V-Co-Ru-Sn compound VCoRuSn [#216]; DFT-r2SCAN; magnetization M 0.5 Bohr magnetons per atom
thallium gold neptunium telluride TlAuNpTe3 [#11]; r2SCAN+rVV10; magnetization M 0.5 Bohr magnetons per atom
Mn-Fe compound Mn2Fe5 [#2]; DFT-r2SCAN; magnetization M 1.8 Bohr magnetons per atom
MnRuIrAl [F-43m]; DFT-r2SCAN; magnetization M 0.0 Bohr magnetons per atom